First-principles data

Formula & Space group & System & Theory & Surface energy per unit area [J m-2] \\
\hline
hexagonal Sc3PtAl3Ge2 (scandium platinum aluminum germanide) & P-62m, #189 & (10-10) surface plane, terminated by Sc over Ge & r2SCAN meta-GGA & 1.18 \\
trigonal Sc9Mg3O2 (scandium magnesium oxide) & P-3m1, #164 & (10-10) surface plane, terminated by a half layer of Sc over ScMgO, 2 Sc and ScMg & r2SCAN meta-GGA & 1.32 \\
orthorhombic intermetallic LaNiIn4 & Cmcm, #63 & (010) surface plane, terminated by a half layer of In over In & r2SCAN meta-GGA & 0.88 \\
monoclinic Ir3Si5 (iridium silicide) & P2_1/c, #14 & (011) surface plane, terminated by Si over a half layer of Si, a half layer of Ir4Si2, Ir, a half layer of Si, Si, Si and IrSi & r2SCAN meta-GGA & 1.85 \\
orthorhombic Rb2S5 (rubidium sulfide) & P2_12_12_1, #19 & (010) surface plane, terminated by a half layer of Rb2S2 over S, S, S, RbS, RbS, S, S, S and Rb2S2 & r²SCAN+rVV10 & 0.29 \\
tetragonal intermetallic CoIr & I4_1/amd, #141 & (112) surface plane, terminated by CoIr over CoIr & r2SCAN meta-GGA & 2.18 \\
rhombohedral Os2Ba6ON6 & R-3, #148 & (01-12) surface plane, terminated by a half layer of O over 2 Ba & r2SCAN meta-GGA & 0.72 \\
trigonal RuBiSbO6 & P-31c, #163 & (10-10) surface plane, terminated by Sb (out of RuSb) over a half layer of O, a half layer of O, Ru (out of RuSb) and Bi2O4 & r2SCAN meta-GGA & 0.81 \\